{"formula": "6-cation-layer (0001) free-standing slab of La2O3 in the hexagonal P-3m1 phase", "case": "indexed on a 3.9 × 3.9 × 6.1 Å cell, 2×2 cell, bare, doped with 1 Hf for La and 1 N for O per 53 Å² cell, dopants in the outermost cation layer", "xc": "r2SCAN on r2SCAN+rVV10 geometries", "remark": "not checked against measurements; includes a lasting rearrangement of the host", "solution energy (taking up monoclinic HfO2 and NH3 and giving off hexagonal La2O3 and H2O) [eV per Hf]": 2.986, "doping-induced change in the vacuum level difference (dopant-side surface minus opposite surface) [eV]": -0.45}
{"formula": "isolated slab with 6 metal-atom layers built from bulk ferroelectric Pca21 ZrO2 in the (001) orientation", "case": "polar axis c, 1×2 cell, with 2 × (OH⁻ added on the positive face and H⁺ added on the negative face), doped with 1 Hf for Zr per 53 Å² cell, dopants in the outermost cation layer at the polarization's positive face", "xc": "LDA on r2SCAN+rVV10 geometries", "remark": "not checked against measurements", "solution energy (taking up monoclinic HfO2 and giving off monoclinic ZrO2) [eV per Hf]": 0.030}